Calculated properties

- wurtzite gallium nitride in #186, P_N-P_N associate, charge 0, Cs symmetry, atom: the defect's P, with 4 Ga as neighbours: r2SCAN Einstein wavenumber ν̃_E in the stiffest direction with the remaining atoms held fixed 452 cm⁻¹, Einstein wavenumber along the intermediate principal axis (all other atoms fixed) 441 cm⁻¹, single-atom vibrational frequency in the softest direction with all other atoms frozen 430 cm⁻¹
- reaction 2 Ni(dmap)2(g) + 9/2 [AlH(CH3)2]2(g) → Ni2Al3(s) + 6 Al(CH3)3(g) + 4 CH3N(CH3)CH2C(CH3)O(g) + 13/2 H2(g), dmap: 1-dimethylamino-2-propoxide: r²SCAN+rVV10//rev-vdW-DF2 (remark: this method missed its lab check, putting depositions too far uphill) ZPE-uncorrected reaction energy (electronic energies only) 2.95 eV, free energy change of the reaction at 200 °C, 1 bar of each gas -5.80 eV, free energy change of the reaction at 300 °C, 1 bar of each gas -7.40 eV, free energy change of the reaction at 400 °C, 1 bar of each gas -9.01 eV
- gaseous BiCl3, name: bismuth trichloride: binary-encounter-Bethe (BEB) theory on G0W0 levels//ωB97X-D3(BJ) (remark: this method missed its lab check) maximum total electron-impact ionization cross section 14.9 Å²
- α-molybdenum ditelluride, Ca_Mo center: DD-RSH-CAM (remark: this charge state isn't settled) Ca–Te nearest-neighbour bond length for charge -3 2.92 Å, Ca off-site displacement, q = -3 0.06 Å
- 4H-silicon carbide, N_C-Ga_Si associate, 4H polytype, charge 0, on the Si site with 4 C at 1.89 to 1.90 Å and the C site with 4 Si at 1.88 to 1.90 Å, atom: Ga with 3 C at 1.97 Å and 1 N at 2.09 Å, part of the defect: r2SCAN ground-state Bader charge of Ga 1.31 e
- zinc-blende gallium phosphide, H_i-V_P associate, charge -1, spin 1/2, about Cs symmetry, nucleus: Ga with 1 H at 1.59 Å and 3 P at 2.35 to 2.38 Å, 3.75 Å from the atom with the most spin: DD-PBE0 on HSE06 geometries (remark: the isotropic part lacks core polarization) isotropic hf interaction constant a of ⁶⁹Ga 286 MHz, axial hyperfine coupling constant b of ⁶⁹Ga (with A∥ = a + 2b) 13.0 MHz
- silicon in #227, 90° Shockley partial dislocation with an As interstitial, Burgers vector 1/6⟨112⟩, line along ⟨110⟩, glide plane (111), core structure: glide set, with the single-period reconstruction, one defect per 15.4 Å of line: HSE06 on r²SCAN geometries (remark: not checked against measurements) ground-state charge of the core-segregated defect with EF at the middle of the band gap 0.00 e, ground-state charge of the defect in bulk material away from the dislocation, EF at the middle of the band gap 0.00 e, charge transition level ε(+1/0) at the dislocation core, relative to the bulk VBM 0.27 eV, charge transition level ε(0/-1) at the dislocation core, relative to the bulk VBM 0.68 eV, (+3/0) transition level above the bulk valence band maximum for the defect in bulk material 0.36 eV, (0/-1) transition level above the bulk valence band maximum for the defect in bulk material 0.81 eV
- 2H-MoS2 (P63/mmc) substitutionally doped with carbon to 7.7×10²⁰ cm⁻³ (2.08% of the sulfur sites), layered bulk crystal, periodic neutral dopants, pristine r2SCAN+rVV10 cell, no SOC: r²SCAN on r²SCAN+rVV10 geometries (remark: not checked against measurements) energy shift of the bottom of the conduction band on doping, with the cores of the host atoms lined up 0.066 eV, retained spectral weight at the conduction band minimum (CBM) 90 %, carbon character of the conduction band edge 0.4 %